Compound  Case  Theory  Remark  0 K thermochemical threshold energy [eV]
dissociative ionization of gaseous SnF$_4$(C$_2$H$_4$) by electron impact to give SnF$_4$ + C$_2$H$_4$⁺ + 2 e⁻  -  CCSD(T)//ωB97X-D3(BJ)  not checked against measurements  10.77
the gas-phase ion-pair formation e⁻ + WCl4(OiPr)2 → WCl4(OiPr)⁻ + OiPr⁺ (rearranged) + e⁻  -  ωB97M-V//ωB97X-D3(BJ)  not checked against measurements; far from the other functionals  5.43
gas-phase dissociative ionization e⁻ + MoCl5(SMe) → MoCl5 + SMe⁺ (rearranged) + 2 e⁻  -  ωB97M-V//ωB97X-D3(BJ)  not checked against measurements; spin-contaminated  8.58
gas-phase dissociative electron attachment e⁻ + SbCl2(NHtBu) → SbCl2⁻ + NHtBu  -  ωB97M-V//ωB97X-D3(BJ)  not checked against measurements; a ground state's spin is unsure  0.81
gas-phase ion-pair formation e⁻ + SePhCl → SeCl⁻ + Ph⁺ + e⁻  -  r2SCAN-D4//ωB97X-D3(BJ)  not checked against measurements  8.82
gas-phase dissociative electron attachment e⁻ + V(SMe)4 → V(SMe)3 + SMe⁻  -  PBE0-D3(BJ)//ωB97X-D3(BJ)  not checked against measurements  0.90
the gas-phase ion-pair formation e⁻ + Ti(CH2tBu)Cl3 → TiCl3⁻ + CH2tBu⁺ (rearranged) + e⁻  -  r2SCAN-D4//ωB97X-D3(BJ)  not checked against measurements  6.83
gas-phase EI fragmentation ScCl$_2$(NiPr$_2$) + e⁻ → [ScCl(NiPr$_2$)]⁺ (rearrangement ion) + Cl + 2e⁻  -  r2SCAN-D4//ωB97X-D3(BJ)  not checked against measurements  10.92
gas-phase dissociative ionization e⁻ + Co(vtms)(CO)(NO) → Co(vtms)(CO)⁺ + NO + 2 e⁻  vtms: vinyltrimethylsilane  ωB97M-V//ωB97X-D3(BJ)  not checked against measurements; spin-contaminated  7.57
the gas-phase ion-pair formation e⁻ + GeCl(NMe2) → GeCl⁻ + NMe2⁺ (rearranged) + e⁻  -  CCSD(T)//ωB97X-D3(BJ)  not checked against measurements  7.86
the gas-phase dissociative ionization e⁻ + VCl3(NiPr2) → VCl2(NiPr2)⁺ (rearranged) + Cl + 2 e⁻  -  B2GP-PLYP-D3(BJ)//ωB97X-D3(BJ)  not checked against measurements; spin-contaminated; a ground state's spin is unsure; an electronic state is unsure  11.11
gas-phase ion-pair formation e⁻ + Ir(NMe2)3 → Ir(NMe2)2⁻ + NMe2⁺ (rearranged) + e⁻  -  B2GP-PLYP-D3(BJ)//ωB97X-D3(BJ)  not checked against measurements  7.77
gas-phase dissociative electron attachment e⁻ + PdMe2(PMe3) → PdMe(PMe3)⁻ + CH3  -  B2GP-PLYP-D3(BJ)//ωB97X-D3(BJ)  not checked against measurements  0.44
gas-phase DEA reaction VCl$_3$(NiPr$_2$) + e⁻ → VCl$_2$(NiPr$_2$)⁻ + Cl  -  B2GP-PLYP-D3(BJ)//ωB97X-D3(BJ)  not checked against measurements; spin-contaminated  1.09
gas-phase dissociative ionization e⁻ + MgCp2(OH2) → MgCp2⁺ + H2O + 2 e⁻  -  ωB97M-V//ωB97X-D3(BJ)  not checked against measurements  8.25
gas-phase dissociative electron attachment e⁻ + Ta(NEt)I3 → Ta(NEt)I2 + I⁻  -  CCSD(T)//ωB97X-D3(BJ)  not checked against measurements  0.49
the gas-phase ion-pair formation e⁻ + Co(CO)(NO)(NMe3) → Co(CO)(NO)⁻ + NMe3⁺ + e⁻  -  PBE0-D3(BJ)//ωB97X-D3(BJ)  not checked against measurements  7.28
gas-phase dissociative ionization e⁻ + RhCp(NCMe) → Rh(NCMe)⁺ (rearranged) + Cp + 2 e⁻  NCMe: acetonitrile  PBE0-D3(BJ)//ωB97X-D3(BJ)  not checked against measurements  9.67
gas-phase dissociative ionization e⁻ + TaCl2(NMe2) → TaCl2 + NMe2⁺ (rearranged) + 2 e⁻  -  CCSD(T)//ωB97X-D3(BJ)  not checked against measurements; a ground state's spin is unsure  9.83
gas-phase dissociative electron attachment e⁻ + MoO2(NH2)(iPr-amd) → MoO2(NH2) + iPr-amd⁻  iPr-amd: N,N'-diisopropylacetamidinato  PBE0-D3(BJ)//ωB97X-D3(BJ)  not checked against measurements  2.00
the gas-phase dissociative electron attachment e⁻ + MoCl5(OH) → MoCl5⁻ + OH  -  CCSD(T)//ωB97X-D3(BJ)  not checked against measurements; some of this molecule's thresholds have a large triples correction  -2.16
gas-phase dissociative ionization e⁻ + HfEt(NMe2)2 → HfEt(NMe2) + NMe2⁺ (rearranged) + 2 e⁻  -  B2GP-PLYP-D3(BJ)//ωB97X-D3(BJ)  not checked against measurements; the spin-orbit correction may lower a closed shell slightly too much  9.62
gas-phase dissociative ionization e⁻ + SnCl2(OEt) → SnCl(OEt)⁺ + Cl + 2 e⁻  -  CCSD(T)//ωB97X-D3(BJ)  not checked against measurements  11.10
gas-phase ion-pair formation e⁻ + NbCl4(NHtBu) → NbCl3(NHtBu)⁺ + Cl⁻ + e⁻  -  B2GP-PLYP-D3(BJ)//ωB97X-D3(BJ)  not checked against measurements  6.40